Within r²SCAN+rVV10, the reaction Ga-O + HF → Ga-F + H-O of one molecule with one Ga-O bond in InGaZnO4 (amorphous) (for one 2 Å Ga–O bond chosen for a low-energy transition state, attacked Ga bonded to 5 O, leaving O bonded to 2 Ga and 2 In at 93°, 100° and 121° to that bond) (remark: a learned potential made the glass) is found to have a calculated E_g (Γ point, unreacted cell without the molecule) of 1.43 eV.